Simulation summary

PBEsol on r2SCAN geometries predicts that Ag in solid solution in tungsten (No. 223) (remark: the same calculation in r2SCAN missed its lab check) has an equilibrium interstitial diffusion activation energy Q, measured from its lowest-energy site of 7.75 eV.